| Compound | Symmetry | System | Method | Remark | Result | lab value |
|---|---|---|---|---|---|---|
| C | Fd-3m | - | r²SCAN+D4 | - | static dielectric constant 5.8 | static permittivity 5.7 (cubic) |
| V5Cu | Cmmm | - | rev-vdW-DF2 | - | computed VBM–CBM gap 0.00 eV | - |
| Ta2V3Mn | R-3m | - | GGA-PBEsol | - | computed VBM–CBM gap 0.00 eV | - |
| Ag3Sb | Pmmn | +2.25% biaxial strain in the (010) plane | LDA | - | computed VBM–CBM gap 0.00 eV | unstrained Ag3Sb (phase not stated): band gap 0 eV (metallic, no gap) |
| CaMgAgY | F-43m | [110] axis strained uniaxially by +2.4% | r²SCAN | - | mean atomic volume 26.6 A^3/atom | - |
| AsSeI | P21/m | - | rVV10 | - | conduction-band effective mass 0.18 m_0 | - |
| lutetium niobate | C2/m | - | vdW-DF-C09 | - | mean atomic volume 14.8 A^3/atom | - |
| Ba4H4ICl3 | I4mm | - | GGA-PBEsol | - | bulk elastic modulus 34 GPa | - |
| SrAg5 | F-43m | - | GGA-PBEsol | - | D(E) averaged from about 0.2 eV below to about 0.2 eV above EF 0.486 states/eV per atom | - |
| RbSnSb | P3m1 | - | PBEsol on HSE06 bands with spin–orbit coupling | - | direction-averaged μe at room temperature 2276 cm2/V·s; ab-plane electron mobility μe at room temperature 2511 cm2/V·s; electron mobility μe in the c direction at room temperature 1805 cm2/V·s; isotropically averaged hole mobility (T = 300 K) 444.4 cm2/V·s; μh in the basal plane at room temperature 294.4 cm2/V·s; 300 K hole mobility along the crystallographic c axis 744.3 cm2/V·s | - |
| MnZnSe2 | P-4m2 | - | r²SCAN+rVV10 | not the ground state | conduction-band effective mass 0.78 m_0 | - |
| CsAlC2S6 | R-3 | - | GGA-PBEsol | doubtful | orientationally averaged electronic relative permittivity εr,∞ 5.505; zero-frequency electronic refractive index (directional average) 2.346 | - |